{"formula": "clean TiN(100)", "case": "reaction C2H2N3* + H2 → triazole + H* at a full inhibitor layer of 1,2,4-triazole (bound by triazole → C2H2N3* + ½ H2; 5.6 per nm²), 1.78 nm² surface unit cell, gas-phase pressure of 10 Pa", "xc": "transition-state theory on r²SCAN+rVV10", "remark": "this method missed its lab check on layers' densities and losses; a higher saddle may lie on the way; the loss may only thin the layer; the top comes before the co-reactant splits", "base-10 logarithm of the per-site net rate in s⁻¹ at 150 °C, assuming no competing reactions": -16.3, "base-10 logarithm of the per-site net rate in s⁻¹ at 250 °C, assuming no competing reactions": -11.7, "base-10 logarithm of the per-site net rate in s⁻¹ at 350 °C, assuming no competing reactions": -8.5, "base-10 logarithm of the per-site net rate in s⁻¹ at 450 °C, assuming no competing reactions": -6.3}
{"formula": "chlorinated monoclinic HfO₂(-111) slab with a terminal Cl density of 2.3 nm⁻² and a bridging Cl density of 6.9 nm⁻²", "case": "reaction Cl* + Hf(NMe2)4 → NMe2* + HfCl(NMe2)3 (Hf(NMe2)4 = tetrakis(dimethylamido)hafnium), 1.31 nm² surface unit cell, gas-phase pressure of 10 Pa", "xc": "transition-state theory on r²SCAN+rVV10", "remark": "this method missed its lab check on sticking probabilities; a lower path may exist; includes the strain of a crowded layer", "base-10 logarithm of the per-site net rate in s⁻¹ at 150 °C, assuming no competing reactions": -15.6, "base-10 logarithm of the per-site net rate in s⁻¹ at 250 °C, assuming no competing reactions": -13.7, "base-10 logarithm of the per-site net rate in s⁻¹ at 350 °C, assuming no competing reactions": -12.4, "base-10 logarithm of the per-site net rate in s⁻¹ at 450 °C, assuming no competing reactions": -11.5}
{"formula": "methylated amorphous SiO₂ with 2.8 Si-CH₃/nm² and 1.4 OH/nm² (model of SiOCH)", "case": "reaction O-[C3H9Si]* + Si(NCO)4 → O-Si(NCO)3* + [C3H9Si]NCO at a full inhibitor layer of (dimethylamino)trimethylsilane (bound by SiMe3(NMe2) + H* → SiC3H9* + C2H7N; 0.7 per nm²), 1.45 nm² surface unit cell, gas-phase pressure of 10 Pa", "xc": "transition-state theory on r²SCAN+rVV10", "remark": "not checked against measurements; one patch of a glass that a learned potential made; the slab may have a lower form; with estimated vibrations", "base-10 logarithm of the per-site net rate in s⁻¹ at 150 °C, assuming no competing reactions": -21.9, "base-10 logarithm of the per-site net rate in s⁻¹ at 250 °C, assuming no competing reactions": -18.3, "base-10 logarithm of the per-site net rate in s⁻¹ at 350 °C, assuming no competing reactions": -15.8}
{"formula": "clean (111) facet of Cu", "case": "reaction AlHMe2 → AlMe2* + H* (AlHMe2 = hydridodimethylaluminium) at a full inhibitor layer of aniline (bound by aniline → C6H6N* + ½ H2; 5.4 per nm²), 1.48 nm² surface unit cell, gas-phase pressure of 10 Pa", "xc": "transition-state theory on optB88-vdW//r²SCAN+rVV10", "remark": "not checked against measurements; a lower path may exist; an inhibitor lifts off the surface, over an unknown barrier; assumes that the H is carried off; from a constrained structure, not a true saddle; includes a rearrangement of the surface; other bonds change too; the inhibitors move aside, over an unknown barrier; the top may be a constrained point on the way into the layer; with estimated vibrations", "base-10 logarithm of the per-site net rate in s⁻¹ at 150 °C, assuming no competing reactions": -0.6, "base-10 logarithm of the per-site net rate in s⁻¹ at 250 °C, assuming no competing reactions": -0.3, "base-10 logarithm of the per-site net rate in s⁻¹ at 350 °C, assuming no competing reactions": 0.0}
{"formula": "clean (110) facet of W", "case": "reaction C2H5S2* → C2H5S* + S* at a full inhibitor layer of 1,2-ethanedithiol (bound by ethanedithiol → C2H5S2* + ½ H2; 3.4 per nm²), cell footprint 1.48 nm²", "xc": "transition-state theory on optB88-vdW//r²SCAN+rVV10", "remark": "r2SCAN+rVV10 missed its lab check on layers' densities and losses; faster ways of decomposing weren't searched; the product can fall back, so it assumes a further step that takes 1 s; the products may lie far above their lowest places; with estimated vibrations", "base-10 logarithm of the per-site net rate in s⁻¹ at 150 °C, assuming no competing reactions": 9.0, "base-10 logarithm of the per-site net rate in s⁻¹ at 250 °C, assuming no competing reactions": 7.2, "base-10 logarithm of the per-site net rate in s⁻¹ at 350 °C, assuming no competing reactions": 6.0, "base-10 logarithm of the per-site net rate in s⁻¹ at 450 °C, assuming no competing reactions": 5.1}
{"formula": "bare Ru(0001)", "case": "reaction Hf(NMe2)4 → C8H23HfN4* + H* (by C-H scission; Hf(NMe2)4 = tetrakis(dimethylamido)hafnium) at a full inhibitor layer of pentanenitrile (bound by BuCN → C5H8N* + ½ H2; 2.5 per nm²), less one molecule per cell,, 1.57 nm² cell, gas at 10 Pa", "xc": "transition-state theory on rev-vdW-DF2//r²SCAN+rVV10", "remark": "not checked against measurements; a higher saddle may lie on the way; an unconfirmed saddle; assumes that the H is carried off; no path to this product was searched; with estimated vibrations", "base-10 logarithm of the per-site net rate in s⁻¹ at 150 °C, assuming no competing reactions": 4.1, "base-10 logarithm of the per-site net rate in s⁻¹ at 250 °C, assuming no competing reactions": 4.1, "base-10 logarithm of the per-site net rate in s⁻¹ at 350 °C, assuming no competing reactions": 4.0}